| Crystal | Symmetry | System | Method | Remark | Binding energy (energy cost of separating the pair) for La_Hf[0] + F_i[0] → (La_Hf–F_i)[0] [eV] |
|---|---|---|---|---|---|
| monoclinic HfO2 | P21/c | La on Hf's site next to interstitial F | HSE06 hybrid DFT | the host may rearrange around La_Hf–F_i(0); the host may rearrange around F_i(0); F_i can rearrange into a lower defect | 2.40 |